Calculated properties

## amorphous HfO₂ with 6.7 OH per 100 Å² of surface, reaction HfCl4 → HfCl3* + Cl* at a full inhibitor layer of trimethoxy(phenyl)silane (bound by SiPh(OMe)3 + H* → SiC8H11O2* + CH4O; 2.5 per nm²), 1.19 nm² surface unit cell
r2SCAN+rVV10 results
remark: not checked against measurements; an unconfirmed saddle; one patch of a glass that a learned potential made
ΔE‡ relative to the separated reactants: 0.94 eV
ETS − EIS, with the adsorbed state as initial state (IS): 1.93 eV
ΔE‡ shift of the TS level by the inhibitor (inhibited − uninhibited, best site on each): 3.21 eV

## C54 TiSi₂ (011) twin boundary with Ru substituting for Si, areal solute density 0.88 atoms/nm², lattice parameters ordered a < b < c
PBEsol + Landauer transport results
remark: the same calculation in r2SCAN missed its lab check on pure metals' clean boundaries; may not be converged
change in specific resistance relative to the clean grain boundary: 0.34 fΩ m²
ASR (area-specific resistance): 1.12 fΩ m²
mean electron reflectivity: 40.7 %
Landauer conductance per unit area: 0.3626 ×10¹⁵ S/m²

## Si₄₆N₃₂C₂₆H₂₈ model of a-SiCN:H at 21 at% H, one CO molecule, bottleneck in one cell, ring of 9 Si + 4 C + 5 N, center 1.4 Å from the closest atom of the pristine glass, closest contact d(O–H) = 1.93 Å
r2SCAN+rVV10 results
remark: not checked against measurements; the glass is a bond-switching model; for the intact gas, which may also react with the glass
bottleneck energy of the easiest permeation path through the glass, relative to the permeant in vacuum: 2.09 eV
diffusion barrier (highest point on the lowest-barrier path through the glass, relative to the lowest-energy site): 1.99 eV
ΔE_ZPE for the barrier to permeation: 0.06 eV

## amorphous SiO₂ with 4.1 OH per 100 Å² of surface, reaction O-[C3H9Si]* + MoO2Cl2 → O-MoOCl2(O[C3H9Si])* at a full inhibitor layer of hexamethyldisilazane (bound by SiMe3(NHSiMe3) + H* → SiC3H9* + SiC3H11N; 2.8 per nm²), 1.45 nm² surface unit cell
r2SCAN+rVV10 results
remark: not checked against measurements; one patch of a glass that a learned potential made; the slab has a lower form
ΔE‡ relative to the separated reactants: 1.01 eV
ETS − EIS, with the adsorbed state as initial state (IS): 1.43 eV
reaction energy from the separated reactants to the adsorbed products: -0.40 eV

## aqueous conversion of [Ti(C4H3O5)(OH)(H2O)2] (distorted octahedral, singlet, ligand bound by 1 alcohol O and 2 carboxyl O) to [Ti(C4H5O5)(OH)3] (octahedral, singlet, ligand bound by 1 alcohol OH and 2 carboxyl O, protonated at carboxyl O and coordinated alcohol O), balanced by liquid water; ligand, in any protonation state: L-malate
PBE0-D3(BJ)/SMD//B3LYP-D4 with no outer waters results
remark: not checked against measurements
standard Gibbs free energy change at 25 °C: 13.1 kJ mol⁻¹

## otherwise H-saturated Ge(110) surface, band of the Ge-H stretch of GeH bonded to three Ge (one mode per cell) at the reacting site before the step SiH3CH3(g) → SiH2CH3* + H* (at two bonded surface atoms (bare Ge and bare Ge)), 1.4 nm² supercell
rev-vdW-DF2 results
harmonic frequency ω: 1924 cm^-1

## cleavage of CHNH₂* into NH₂* and CH* on PtSi(011) terminated by Si (axis convention b < a < c)
harmonic transition-state theory on optB88-vdW//rev-vdW-DF2 results
remark: the same calculation in rev-vdW-DF2 missed its lab check on barriers
log10 kf(200 °C) in s⁻¹: 0.1
log10 kf(300 °C) in s⁻¹: 2.2
log10 kf(400 °C) in s⁻¹: 3.7

## coherent V/TiN(100) film-substrate system, with V strained to the bare substrate
RPBE results
remark: the same calculation in r2SCAN+rVV10 missed its lab check on wetting
formation energy per atom of monolayer 1 relative to the unstrained bulk metal (negative = wetting): 1.13 eV
energy change per atom on transferring metal from its unstrained bulk to monolayer 2: -0.38 eV
energy change per atom on transferring metal from its unstrained bulk to monolayer 3: -0.22 eV
excess surface energy of the monolayer-covered substrate over the bare substrate, bulk-metal reference: 2.03 J/m²
Eb per atom at 1 ML vs. free atoms (positive = bound): 3.70 eV

## the gas-phase reaction Rh(Me-amd)(C2H4)2 + NH3 → Rh(NH2)(C2H4)2 + HMe-amd, Me-amd: N,N'-dimethylacetamidinato
ωB97M-V//PBE0-D3(BJ) results
remark: not checked against measurements; the saddle lies below the separated products; the barrier from the reactants' complex may be much higher
enthalpy of activation at 298 K (one step, relative to separated reactants): 1.5 kJ mol⁻¹
one-step Gibbs activation energy at 298 K and 1 bar with respect to the free reactants: 56 kJ mol⁻¹
one-step Gibbs activation energy at 500 K and 1 bar with respect to the free reactants: 92 kJ mol⁻¹
one-step Gibbs activation energy at 700 K and 1 bar with respect to the free reactants: 127 kJ mol⁻¹

## zinc blende Al0.67Sc0.33N with Zn on 4.17% of the cation sites and Ti on 4.17% of the cation sites, stress-free, one quasi-random Al28Sc16Ti2Zn2N48 cell
r2SCAN+rVV10 results
remark: the same calculation in HSE06 missed its lab check
computed energy band gap (counting any defect levels): 2.57 eV

## near-interface oxygen vacancy in the a-HfO₂/a-In₂O₃ stack with 2 Al substituted for 2 Hf next to the vacancy, 0.0 Å from interface 1 on the amorphous HfO₂ side
TASK results
remark: one site in one model; the defect moves or rebonds away from this site; a nearby site is lower; a lower state of another sort isn't counted; the same calculation in HSE06 missed its lab check
+2/0 trap level above the valence band edge of amorphous In₂O₃: 0.69 eV

## gas-phase reaction Ru(EtCp)(dmpd) + H2O → Ru(dmpd)(OH) + EtCpH, dmpd: 2,4-dimethylpentadienyl
ωB97M(2)//PBE0-D3(BJ) results
remark: not checked against measurements
298 K reaction enthalpy: 253.7 kJ mol⁻¹

## the gas-phase reaction ZrCl3(StBu) → ZrCl3(SH) + Me2C=CH2
transition-state theory on ωB97M(2)//PBE0-D3(BJ) results
remark: not checked against measurements
log10(k∞/s⁻¹) at 200 °C: -4.1
log10(k∞/s⁻¹) at 300 °C: -0.9
log10(k∞/s⁻¹) at 400 °C: 1.4

## CH₃N(CH₂)NH₂(a) → CH₃N(CH)NH₂(a) + H(a) on the Rh(111) facet
harmonic transition-state theory on RPBE//rev-vdW-DF2 results
log10 kf(200 °C) in s⁻¹: 6.8
log10 kf(300 °C) in s⁻¹: 7.9
log10 kf(400 °C) in s⁻¹: 8.7
base-10 logarithm of the per-site reverse rate constant in s⁻¹ at 300 °C and unit coverages: 6.9

## AlNi (Pm3̄m), W_Ni at the (112) APB, fault vector 1/2[111̄]
PBEsol on r2SCAN geometries results
remark: not checked against measurements; may be too low, as whole planes slid
E_seg at the site nearest the fault plane, negative for binding: -0.749 eV

## a-InGaZnO₄ at a low density of 5.53 g/cm³, O atom (bonded to 2 In and 2 Zn; 3.81 Å from the defect) at an O vacancy (charge +2; the missing O was bonded to 2 Ga and 1 Zn; nearest metals Ga at 1.8 Å, Zn at 2.0 Å, Ga at 2.1 Å, Ga at 3.3 Å and Ga at 3.7 Å)
HSE06 on r2SCAN geometries results
remark: such values missed their lab check; a learned potential made the glass
¹⁷O quadrupole coupling constant (C_Q): -1.79 MHz